| formula | space group | method | E_f [eV atom⁻¹] |
|---|---|---|---|
| Tl2In2IClBr2 | P4mm, tetragonal | DFT (PBE) | -0.8 |